Simulation summary

Q: What does r2SCAN+rVV10 give for the (10-10) facet of Ge2P2Se5 in P-3m1, no. 164 (remark: perhaps lowered by a distortion)?
A: The surface energy σ is 0.22 J/m^2.

Q: What does r2SCAN give for the (0001) facet of BaAg2 in P6/mmm, no. 191?
A: The surface energy σ is 0.69 J/m^2.

Task: estimate the r2SCAN+rVV10 result for the (100) facet of AgSe2 in Pa-3, no. 205.
Answer: surface energy σ 0.40 J/m^2

Task: estimate the r2SCAN result for the (110) surface of Sr2PdGe3 in Fmmm.
Answer: surface energy σ 0.85 J/m^2